First-principles data

r2SCAN run on monoclinic Cs2Tl3Cl5 in C2/m, (0 1 0)-oriented surface, d_slab = 4.6 Å finished: electron affinity = 0.93 eV
PET-OMat-S (machine-learned potential) run on monoclinic Ga6PAs5 in C2 finished: shear modulus (Hill average) = 40.15 GPa, Young's modulus (Hill average) = 99.12 GPa, Poisson's ratio (Hill average) = 0.234, Vickers hardness (empirical estimate) = 6.062 GPa, longitudinal speed of sound in a polycrystal = 4.864 km/s, transverse speed of sound in a polycrystal = 2.864 km/s
HSEsol run on tetragonal V4MnAl in P4/mmm, (1 1 0)-oriented surface, d_slab = 4.2 Å (remark: doubtful: it includes the strain energy of another functional's geometry) finished: surface energy = 2.66 J/m²
r2SCAN run on cubic Ra2ZrSnO6 in Fm-3m, Rb_Ra center, on 1 of 8 sublattice sites finished: substitution energy = 4.54 eV
HSE06 run on RaCrS2 in P4/nmm, (001) surface, 9.1 Å film finished: net moment = 1.00 μB per atom
HSE06 run on FePdNi4 in C2/m, (100) surface, 15.1 Å film finished: net moment = 1.13 μB per atom
r2SCAN run on HNiOCl in R3m, (010) surface, 6.5 Å film finished: surface energy = 0.46 J/m²
PET-OMat-S (machine-learned potential) run on monoclinic GaAl3B2P6 in C2, Al_P (q = 0) center (next to 2 Al and 2 B), supercell size: 36 atoms, reference: pure elements finished: defect formation energy = 2.28 eV
r2SCAN run on Ag2ClBr in Fmm2, (100) surface, 5.6 Å film finished: ionization potential = 6.22 eV
r²SCAN+rVV10 run on tetragonal NaMg2InSe4 in I-42m, Ga_In center, on 1 of 5 sublattice sites finished: calculated widest gap near the Fermi level = 2.610 eV, calculated gap between filled and empty levels = 2.610 eV
r2SCAN run on monoclinic CsKIn2I4 in P2/m, V_In (q = 0) center (site 1 of 2), calculated in a cell of 32 atoms finished: mean outward shift of the defect site's first shell of neighbours = 0.202 Å, largest shift of a host atom = 0.288 Å
rVV10 run on HfNbTe4 in P-3m1, Bi substituting for Nb, 1 in 4 finished: substitution energy = 1.33 eV
HSEsol run on orthorhombic Na2AuCoO4 in Amm2, V_Co (q = 0) center, calculated in a cell of 32 atoms (remark: not the ground state) finished: calculated gap between filled and empty levels = 0.660 eV, net spin moment of the cell = 7 μB, largest spin moment on one atom = 2.250 μB
GW (G₀W₀@HSE06) run on GaAlInN3 in Cc finished: median energy of the optical transitions = 8.819 eV
HSE06 run on BeZn3Se4 in I-42m, (100) surface, 13.8 Å film finished: surface energy = 1.10 J/m²
r2SCAN run on Tl5BiTe4, (110) slab, film thickness ~9 Å, plane indexed on the ordered lattice, Ag replacing the outermost Tl atoms finished: ionization potential = 4.89 eV